* Mn impurity in the coherent twin boundary (Σ3 [1-10](111) symmetric tilt) of FCC Rh, dopant on Rh site, 5.33 dopant atoms/nm²: PBEsol + Landauer transport (remark: the same calculation in r2SCAN missed its lab check on pure metals' clean boundaries; what a magnetic solute adds depends strongly on the functional; may not be converged) specific resistance of one spin channel alone (spin up) 0.313 fΩ m², specific resistance of one spin channel alone (spin down) 0.660 fΩ m²
* B20 CoSi(001) / 7 atomic planes of N-terminated rock-salt TaN(111) / B20 CoSi(001) junction, bottom layer first, near-coincidence cell with 5, 12 and 5 surface unit cells, strain no more than 2.7%, twist angles between neighbouring crystals' close-packed directions θ1 = 7°, θ2 = 7°: PBEsol + Landauer transport (remark: the same calculation in r2SCAN missed its lab check on sharp joins of pure metals; an idealized interface; a layer is distorted or partly rebuilt; may not be converged; sensitive to the cell, as the crystal has few channels; its magnetic state is unsure; a lower structure may exist) specific resistance of one spin channel alone (spin up) 75.7 fΩ m², specific resistance of one spin channel alone (spin down) 80.5 fΩ m²
* Ru at the Σ5 (310)[001] symmetric tilt grain boundary in fcc Cu, dopant on Cu site, 2.47 dopant atoms/nm²: PBEsol + Landauer transport (remark: the same calculation in r2SCAN missed its lab check on pure metals' clean boundaries; what a magnetic solute adds depends strongly on the functional; the functionals differ on the solute's moment; may not be converged; its magnetic state is unsure) specific resistance of one spin channel alone (spin up) 0.891 fΩ m², specific resistance of one spin channel alone (spin down) 0.891 fΩ m²
* CsCl-type NiAl Σ3 (112)[1-10] symmetric tilt boundary with Co replacing Al, solute concentration per unit boundary area: 4.98 nm⁻²: LDA + Landauer transport (remark: the same calculation in r2SCAN missed its lab check on pure metals' clean boundaries; the solute changed the boundary's structure; the functionals differ widely on the added resistance; what a magnetic solute adds depends strongly on the functional; the functionals differ on the solute's moment; may not be converged; its magnetic state is unsure) specific resistance of one spin channel alone (spin up) 1.46 fΩ m², specific resistance of one spin channel alone (spin down) 1.46 fΩ m²